* Na₂AuSb (Cmcm, No. 63), temperature: 600, bands: hse06, carriers: holes, doping: 19: phonons at Γ and the response to a field (r2SCAN) static permittivity entered in the AMSET transport calculation 20.7, effective polar optical phonon energy ħω_po 17 meV
* Hg₂BeTe₃ (Cmc2₁, No. 36): phonons at Γ and the response to a field (r2SCAN+rVV10) static permittivity entered in the AMSET transport calculation 15.9, effective polar optical phonon energy ħω_po 13 meV